## AlTiNbO₆ (P4₂nm)
r2SCAN results
refractive indices for light polarised (across c): 2.303
refractive indices for light polarised (along c): 2.471

## α-CuAlCl₄
r2SCAN results
refractive indices for light polarised (across c): 1.693
refractive indices for light polarised (along c): 1.732

## Mg₂Sn₂As₃P (C2)
r²SCAN and r²SCAN+rVV10 results
refractive indices for light polarised (along b): 2.996
refractive indices for light polarised (at θ = 23° from z and φ = 180° from x): 3.000
refractive indices for light polarised (at θ = 67° from z and φ = 0° from x): 3.114

## MgGaON (Pca21)
r2SCAN results
refractive indices for light polarised (along a): 2.020
refractive indices for light polarised (along b): 1.944
refractive indices for light polarised (along c): 2.056

## SrLaAsS (R3m)
r²SCAN and r²SCAN+rVV10 results
refractive indices for light polarised (across c): 2.839
refractive indices for light polarised (along c): 2.602

## Ga₃AsS₃ (Cm)
r2SCAN results
refractive indices for light polarised (at θ = 30° from z and φ = 0° from x): 2.508
refractive indices for light polarised (at θ = 60° from z and φ = 180° from x): 2.562
refractive indices for light polarised (along b): 2.607

## YInSe₂ (R3m)
r²SCAN and r²SCAN+rVV10 results
refractive indices for light polarised (across c): 2.877
refractive indices for light polarised (along c): 3.150

## IO₂F (P2₁2₁2₁)
r²SCAN and r²SCAN+rVV10 results
refractive indices for light polarised (along a): 1.924
refractive indices for light polarised (along b): 2.125
refractive indices for light polarised (along c): 2.030